Computed values

Formula  Space group  Method  Remark  Mixing energy relative to TaNi2Al3 and TaNi2Ge3 in the P4/mmm structure [meV atom⁻¹]
Ta2Ni4AlGe5  I4/mmm, tetragonal  HSEsol  doubtful: the cell and its end members may not have kept one structure  -38.06
TaNi2AlGe2  I4mm  r²SCAN  doubtful: the cell and its end members may not have kept one structure  -24.67
TaNi2Al2Ge  I4/mmm  BEEF-vdW  doubtful: the cell and its end members may not have kept one structure  -29.52